Computed values

crystal; symmetry; functional; E_f [eV per atom]
Y2IrGe6 (yttrium iridium germanide); Cmce; r2SCAN; -0.63
ScHf3Zr2C4N2; Pmma; r2SCAN; -1.32
Zn4PS2Br; Pc; r2SCAN; -0.77
TlPbF3; Pnma; HSE06; -2.10